Computed values

Nb1 Pd1 Se6 Ta1 (Cm), same cell size and shape as TaNbPdS6 by r²SCAN+rVV10 => mean distance to the nearest neighbour 2.491 Å, mean distance from the Se site to its 3 nearest neighbours 2.554 Å
Ba2 Mn1 O2 S1 Se1 Zn1 (P3m1), FM by DFT-r2SCAN => net magnetic moment 0.62 μB per atom
Fe2 Mn1 Ni1 (P4/mmm), -1.6% (001) biaxial strain by vdW-DF-cx (remark: doubtful) => calculated band gap 0.00 eV
Cs2AgRhCl6 (Fm-3m) by WC => calculated smallest direct gap 0.416 eV
B2 Co1 Fe1 (P2_1/m), P21/m configuration, 60% heteroatomic pairs by DFT-r2SCAN => net magnetic moment 0.34 μB per atom
Cd4 Se1 Sn3 Te6 (C2/m) by DFT-r2SCAN => density 6.735 g/cm³, mean distance to the nearest neighbour 3.012 Å, lattice constant a 13.80 Å, lattice constant b 6.144 Å, lattice constant c 9.682 Å, β of the conventional cell 97.50 °
ZnSnAs2 (Cm) by PBEsol+D3(BJ) => calculated band gap 0.00 eV [expt.: ZnSnAs2 (high-temperature): band gap 0.7 eV (298 K, approximate)]
Cd3 Cr1 Te4 (P-43m) by DFT-r2SCAN => volume 34.3 Å³ per atom
CuAlSe2 (Pmn21) by DFT-PBEsol => density 4.795 g/cm³, mean distance to the nearest neighbour 2.357 Å, lattice constant a 3.967 Å, lattice constant b 7.826 Å, lattice constant c 5.544 Å, mean distance from the Se site to its 4 nearest neighbours 2.412 Å [expt.: CuAlSe2 (chalcopyrite, I-42d): density 4.69 g/cm³ (298 K)]
Al1 In1 O3 (R3c), -1% (10-10) biaxial strain by DFT-r2SCAN => volume 10.0 Å³ per atom
Al4 As1 In1 P4 (R3m) by vdW-DF3-opt1 => calculated smallest direct gap 1.961 eV
FePdSe4 (C2/m), spins parallel by rev-vdW-DF2 => calculated band gap 0.00 eV
ordered Sn0.5Ge0.5O2 (I-4) by DFT-HSE06 => calculated band gap 4.71 eV
Mo1 Re1 S4 (P-6m2), same cell size and shape as MoReSe4 by DFT (LDA) => density of states within about 0.2 eV of the Fermi level 0.490 states/eV per atom
Al1 Hf3 (Pm-3n) by rMGGAC => density of states within about 0.2 eV of the Fermi level 0.905 states/eV per atom
Ga2 In1 Se2 Te1, two-dimensional structure, +3% in-plane uniaxial strain perpendicular to the shortest lattice vector by DFT (LDA) => mean electron effective mass 0.15 electron masses
CBr3F (Pnma), at 3 GPa by r²SCAN+D3(BJ) => volume 21.8 Å³ per atom
Ca1 Co2 Ge2 (I4/mmm) by PBEsol+U+SOC => density of states within about 0.4 eV of the Fermi level 0.557 states/eV per atom
B3 Ga1 N4 (Imm2), at 6 gigapascals by r²SCAN+D3(BJ) => lattice constant a 2.627 Å, lattice constant b 11.99 Å, lattice constant c 4.718 Å, density 3.534 g/cm³, mean distance to the nearest neighbour 1.493 Å, shortest distance from B to its first shell of neighbours 1.343 Å
Al1 Ga1 La1 Pb1 Zn1 (P4mm) by DFT-r2SCAN => density of states within about 0.4 eV of the Fermi level 0.461 states/eV per atom
Li2CdSiS2Se2 (C2) by mBJ => mean electron effective mass 0.30 electron masses
Br4 Cl2 Rb2 V1 (I4/mmm), spin spiral, turn angle 120° by DFT-PBEsol => density of states within about 0.4 eV of the Fermi level 0.453 states/eV per atom, largest spin moment on one atom 1.035 μB, energy relative to the parallel start 20.32 meV per V atom
ordered Cd0.75Hg0.25S (R3m) by MN15 => reflectance at 589 nm 15.82 %, refractive index at 589 nm 2.321, extinction coefficient at 589 nm 0.000, refractive index at 193 nm 2.302, extinction coefficient at 193 nm 0.783
C18H16Cl2N4O2Se2 (P-1) by HSE06+D3 => volume 11.4 Å³ per atom